{"compound": "monoclinic ordered ZnSe₀.₂Te₀.₈", "space_group": "Cm", "method": "r2SCAN", "average volume per atom [Å³/atom]": 27}